Simulation summary

compound & symmetry & case & functional & remark & result \\
\hline
Pd₃ScCa₂ & - & (101) slab, approximately 10 Å thick, indexed in the unit cell of the ordered structure & HSE06 & - & DOS within ~0.2 eV of EF 0.459 states/eV per atom \\
YbIn3 & Pm-3m & (111) surface, 10.5 Å film & HISS & doubtful & DOS within ~0.2 eV of EF 0.545 states/eV per atom \\
InPtSr & - & (001) slab, ≈14-Å-thick layer with the outermost Pt substituted by Au, indices in the ordered crystal's lattice basis & PBEsol & - & DOS within ~0.2 eV of EF 0.566 states/eV per atom \\
AgPt & R3̄m, #166 & (101̄1) facet, film thickness 7.2 Å & HSEsol & - & DOS within ~0.2 eV of EF 0.645 states/eV per atom \\
LuZnSn2 & - & (100) film, about 8 Å thick, with Sc for the outermost Lu & LDA & - & DOS within ~0.2 eV of EF 0.683 states/eV per atom \\
tolbachite (CuCl₂) & - & freestanding sheet, 3L & rev-vdW-DF2 & - & DOS within ~0.2 eV of EF 0.405 states/eV per atom; degree of spin polarisation around EF -15.21 %; max. atomic spin moment ms 0.461 Bohr magnetons \\
Zn₂Rh₃Sb & P3̄m1, #164 & (112̄0) facet, film thickness 8.7 Å & HSE06 & - & DOS within ~0.2 eV of EF 0.320 states/eV per atom \\
TiZrGe & P6̄2m, #189 & - & PBEsol & - & DOS within ~0.2 eV of EF 0.638 states/eV per atom; polycrystalline shear modulus in the Voigt-Reuss-Hill approximation 84.15 GPa; Young's modulus (Voigt–Reuss–Hill average) 210.9 GPa; elastic constant C11 256.5 GPa; elastic constant C12 78.31 GPa; elastic constant C13 105.2 GPa \\
Ni₂PtCo₂ & R3̄m, #166 & (101̄1) facet, film thickness 8.9 Å & r2SCAN & - & DOS within ~0.2 eV of EF 0.917 states/eV per atom; degree of spin polarisation around EF -65.13 %; max. atomic spin moment ms 2.168 Bohr magnetons \\
Ca2CuO2Cl2 & I4/mmm & (100) surface, 9.6 Å film & r2SCAN+D3(BJ) & - & DOS within ~0.2 eV of EF 0.147 states/eV per atom \\
Ti4CuSi4 & C2/m & (010) surface, 5.4 Å film & LDA & - & DOS within ~0.2 eV of EF 1.055 states/eV per atom \\
Mo₃V₃Sb₂ & R32, #155 & (101̄0) facet, film thickness 4.1 Å & r2SCAN+SOC & - & DOS within ~0.2 eV of EF 0.760 states/eV per atom \\
Cu₂PdSc₄Mg & R3̄m, #166 & (112̄0) facet, film thickness 4.7 Å & PBEsol & - & DOS within ~0.2 eV of EF 1.082 states/eV per atom \\
Al₂Cu₂Ni & - & (0001) slab, ≈10-Å-thick layer with the outermost Al substituted by Mg, indices in the ordered crystal's lattice basis & LDA & - & DOS within ~0.2 eV of EF 0.608 states/eV per atom \\
AuTa₄C₂As & P6̄m2, #187 & (112̄0) facet, film thickness 4.8 Å & HSE06 & - & DOS within ~0.2 eV of EF 0.465 states/eV per atom \\
TiAuCuIn & F-43m & (110) surface, 6.8 Å film & r2SCAN & - & DOS within ~0.2 eV of EF 0.893 states/eV per atom \\